Calculated properties

HfNiRuTi [P4mm] was studied in DFT (PBEsol), where its formation energy equals -0.55 eV per atom.
ordered Sn$_{0.5}$Si$_{0.5}$O$_{2}$ [Cmmm] was studied in LDA (VWN), where its calculated smallest direct gap equals 2.060 eV.
Cu$_{4}$GaMg$_{3}$ [I4/mmm] was studied in DFT (PBEsol), where its density of states within about 0.2 eV of the Fermi level equals 0.222 states/eV per atom.
Ta2Mo4C3 [C2/m] (C2/m order with 39% unlike pairs) was studied in PET-OMat-S (machine-learned potential), where its volume equals 13.1 Å³ per atom.
MgMoS$_{4}$ [P2/c] was studied in r2SCAN meta-GGA, where its volume equals 20.4 Å³ per atom.
Within rev-vdW-DF2, ordered In$_{0.25}$Ga$_{0.75}$P [P3m1] (-3% (10$\bar{1}$0) biaxial strain) is found to have a mean electron effective mass of 0.18 electron masses.
C$_{5}$H$_{10}$N$_{2}$Se$_{2}$ [C2/c] (with the lattice vectors of C$_{5}$H$_{10}$N$_{2}$S$_{2}$) was studied in HSE06+D3, where its mean distance to the nearest neighbour equals 1.219 Å and its mean distance from the Se site to its 2 nearest neighbours equals 1.996 Å.
Pt$_{6}$Ta$_{7}$ [R$\bar{3}$m] (under uniaxial strain of -0.5% in the [11$\bar{2}$0] direction) was studied in DFT (PBEsol), where its volume equals 16.5 Å³ per atom.
CuV$_{2}$ [Fmmm] was studied in HSE06 hybrid DFT (remark: doubtful: it includes the strain energy of another functional's geometry), where its formation energy equals 0.02 eV per atom.
Within PBEsol+SOC, orthorhombic CuGeO3 [Pmma] is found to have a net magnetic moment of 0.19 μB per atom.
Within HSE06 hybrid DFT, Cu2ZnBr2I2 [P1] is found to have a volume of 29.5 Å³ per atom.
Within r2SCAN meta-GGA, Hf$_{2}$NiSbTi$_{4}$ [Pm] (-1.6% (100) biaxial strain) is found to have a lattice constant a of 5.243 Å, a lattice constant b of 5.080 Å, a lattice constant c of 5.167 Å, a density of 8.795 g/cm³, a mean distance to the nearest neighbour of 2.559 Å and a shortest distance from Ti to its first shell of neighbours of 2.422 Å.
TiCoPtCu [Pmmm] (at 6 GPa) was studied in HSE12s, where its calculated band gap equals 0.00 eV.
Within SCAN+rVV10, AgBiNi$_{3}$Pd$_{3}$ [Amm2] (ISPIN = 1) (remark: doubtful: it includes the strain energy of another functional's geometry) is found to have an energy relative to the ferromagnetic start of 42.58 meV per Ni atom.
Cd$_{3}$SeTe$_{5}$Zn$_{3}$ [P3m1] was studied in Stillinger-Weber (force field), where its bulk modulus equals 51 GPa.
Within HSE06 hybrid DFT, ordered Mg$_{0.25}$Hg$_{0.25}$Zn$_{0.5}$Te [Aem2] is found to have a density of 5.682 g/cm³, a mean distance to the nearest neighbour of 2.700 Å, a lattice constant a of 8.966 Å, a lattice constant b of 8.958 Å and a lattice constant c of 12.61 Å.
Co$_{2}$In [P6$_{3}$/mmc] was studied in PBEsol+SOC, where its density of states within about 0.2 eV of the Fermi level equals 2.015 states/eV per atom, its largest spin moment on one atom equals 1.605 μB and its largest orbital moment on one atom, in size equals 0.141 μB.
Within DFT-LDA, IrMo$_{4}$Ti$_{5}$ [P4/mmm] (remark: doubtful: it includes the strain energy of another functional's geometry) is found to have a formation energy of -0.28 eV per atom.
Within r2SCAN meta-GGA, Co4NiAl3 [P4mm] is found to have a volume of 11.8 Å³ per atom.
Within SevenNet-l3i5 (machine-learned potential), Ba6SnSiO2 [P4/mmm] is found to have a volume of 32.8 Å³ per atom.
Within HSE06 hybrid DFT, ordered In$_{0.75}$Ga$_{0.25}$Sb [P$\bar{4}$m2] is found to have a calculated band gap of 0.26 eV.
Al$_{6}$GaNP$_{6}$ [Cm] was studied in DFT (PBEsol), where its volume equals 18.6 Å³ per atom.
Au$_{3}$CuSc$_{4}$ [P4/mmm] (-0.75% (001) biaxial strain) was studied in DFT (PBEsol), where its density of states within about 0.2 eV of the Fermi level equals 0.746 states/eV per atom and its mean in-plane stress, positive in tension equals -1.158 GPa.
C$_{6}$H$_{4}$BrNO [P2$_{1}$/c] (at 4 gigapascals) was studied in HSE06+D3, where its mean electron effective mass equals 3.35 electron masses.